As measured, BiSCl (Pnma) has a density of 6.04 g/cm³ (298 K, X-ray). r2SCAN+rVV10 gives BiSCl (space group P63mc) a D_calc of 5.47 g/cm^3, a signed distance to the hull of all other phases (positive above) of 53 meV per atom and an E_coh of 3.09 eV per atom.